Task: estimate the r²SCAN result for Ca5Pt2 (C2/c, no. 15).
Answer: Ca–Pt nearest-neighbor distance 2.87 Å

Q: What does r²SCAN give for BiRh3Te5 (P2/m, no. 10)?
A: The EFG tensor eigenvalue Vzz for Bi is 62.6 ×10²¹ V/m², the asymmetry parameter η of the Bi EFG tensor is 0.28, the absolute value of eQV_zz/h at the bismuth nucleus is 639 MHz and the highest NQR transition frequency for Bi is 106 MHz.